Calculated properties

At the r2SCAN on r2SCAN+rVV10 geometries level, a free-standing (111) film of 5 cation layers cut from rhombohedral (R3) HfO2 (indexed on a 5.1 × 5.1 × 5.1 Å cell, with 1 × (F⁻ added on the positive face and O replaced by F on the negative face) per 44 Å² cell) (remark: not checked against measurements; it may have no barrier to the lower form; only metastable) shows a surface formation energy (mean of both faces, relative to the crystal and free HF and H2O at 0 K) of 0.57 J/m^2, an E_rel w.r.t. bulk monoclinic P21/c, HF(g) and H2O(g) at 0 K of 360.7 meV per cation and a vacuum level on the side the polarization points toward minus that on the opposite side of 0.55 eV.

According to r2SCAN on r2SCAN+rVV10 geometries, a slab model of the monoclinic ZrO2 (011) surface (P21/c, free-standing, 8 cation layers) (adsorbate density 1 HF/38 Å² on each face) (remark: not checked against measurements) has a surface formation energy (mean of both faces, relative to the crystal and free HF at 0 K) of 0.42 J/m^2, an excess energy over the bulk monoclinic (P21/c) polymorph and free HF molecules at 0 K of 123.9 meV per cation and a ΔE_ads per HF vs. the bare slab (exothermic if negative) of -2.771 eV.